Computed values

Q: What does DFT-LDA give for Hf2 O1 (P4₂/mnm, tetragonal)?
A: The DOS near E_F (about ±0.2 eV) is 0.417 states/eV per atom.